We ran r2SCAN molecular dynamics on the recoil ejection of Hf from the surface of amorphous HfO2 with 6.7 OH per nm², then modified (OH replaced by Br: 3.3 per nm²) (kick along the outward normal to the Hf atom, which has 5 Hf-O and 2 Hf-Br bonds to the surface and lies 3.55 Å below the highest atom, 1.19 nm² cell at 0 K, one trajectory after a recoil of 22.43 eV) (remark: may be off, as the trajectory didn't conserve energy well; a learned potential made the glass) and found that its polar ejection angle θ of HfBrO(OH) at the moment of escape is 16 deg, its translational kinetic energy of HfBrO(OH) parallel to the surface at the moment of escape is 0.10 eV, its internal kinetic energy E_kin,int of HfBrO(OH) on clearing the surface is 2.62 eV, its slab kinetic energy as HfBrO(OH) clears the surface is 5.44 eV and its largest substrate-atom displacement u_max at the instant the emitted HfBrO(OH) gets clear is 2.28 Å.